r2SCAN and r2SCAN+rVV10 predicts that orthorhombic Ba5Se4S (Immm) has a static dielectric constant κ of 12.2.

PBEsol+U gives CuO (P42/mmc) a static dielectric constant κ of 10.7. In the lab, CuO (monoclinic, C2/c) shows a static permittivity of 18.1.